Calculated properties

Cu$_3$SiO$_4$ (space group Cmme) (transition: Néel) was studied in HSE06 fit to orders, where its Néel temperature in the mean-field approximation from a fit to HSE06 energies of magnetic configurations equals 41 K, its HSE06 Weiss constant from a fit to ordered spin states equals -41 K, its HSE06 spin-wave bandwidth from exchange constants fitted to magnetic orderings equals 21 meV and its magnon speed from a fit to HSE06 energies of magnetic configurations equals 14.5 km s⁻¹.

Within HSE06 fit to orders, SrLaMgRuO6 (space group Pc) (transition: Néel) is found to have a Néel temperature in the mean-field approximation from a fit to HSE06 energies of magnetic configurations of 39 K, a HSE06 Weiss constant from a fit to ordered spin states of -100 K, a HSE06 spin-wave bandwidth from exchange constants fitted to magnetic orderings of 9 meV and a magnon speed from a fit to HSE06 energies of magnetic configurations of 5.6 km s⁻¹.